PBEsol+DMFT predicts that Mn2FeIn (F-43m) (on the lattice of Mn2FeAl) has a highest long-lived on-site d-electron moment in the paramagnetic (PM) phase of 3.149 μ_B and an instantaneous d-shell moment (maximum over sites) of 3.405 μ_B.

r2SCAN meta-GGA predicts that YPd (Cmcm) (-2.4% strain applied along the [010] axis) has a cell parameter a of 3.749 Å, a cell parameter along the b axis of 10.21 Å, a cell length c of 4.632 Å, a calculated density of 7.319 g/cm3, a mean nearest-neighbour distance of 2.838 Å and a minimum first-shell distance around Pd of 2.838 Å.

AM05 gives Ta2V3Mn (R-3m) a D(E) averaged from about 0.2 eV below to about 0.2 eV above E_F of 0.467 states/eV per atom.

r2SCAN+rVV10 gives Ti2AlN (P63/mmc) a volume of 13.0 Å^3/atom.